{"compound": "N2SZr2", "space_group": "P63/mmc, no. 194", "method": "the Wannier-Mott model (on r²SCAN's masses and permittivity)", "remark": "by the Wannier-Mott model", "theoretical Eb of the optical-gap exciton [eV]": 0.06}
{"compound": "L12 Cu3Ag", "space_group": "Pm-3m", "system": "interstitial N", "method": "DFT-r2SCAN", "binding energy of a single interstitial N atom [eV]": -1.10, "V(host + one N atom) − V(host) [Å³]": 7.6, "net spin moment change of the simulation cell after inserting one nitrogen atom [μB]": 0.00}
{"compound": "Mg2HgZnSe4 (magnesium mercury zinc selenide)", "space_group": "I-42m, no. 121", "system": "neutral Se vacancy", "method": "r²SCAN+rVV10", "change in net magnetic moment per vacancy [μB]": 0.00}
{"compound": "CaHfRh4Si4 (calcium hafnium rhodium silicide)", "space_group": "P4/mmm, no. 123", "method": "DFT-r2SCAN", "bulk modulus B0 [GPa]": 166}